{"formula": "CuIn₂AsS₂", "sg": "I-4m2", "case": "(100)-oriented surface, 10.2 Å film", "xc": "HSE", "electron affinity [eV]": 4.5}
{"formula": "NbNiTe₅", "sg": "P2₁/m", "case": "Ni-site Co, 1 in 4", "xc": "GGA-PBEsol", "density of states within about 0.4 eV of the Fermi level [states/eV per atom]": 0.402}
{"formula": "RhCo2NiAl4", "sg": "R-3m", "xc": "HSE", "density of states within about 0.2 eV of the Fermi level [states/eV per atom]": 0.189, "spin polarisation near the Fermi level [%]": 3.98, "largest spin moment on one atom [μB]": 1.363}
{"formula": "Sr3Cu2O7", "sg": "I4/mmm", "xc": "rev-vdW-DF2", "density of states within about 0.4 eV of the Fermi level [states/eV per atom]": 0.532}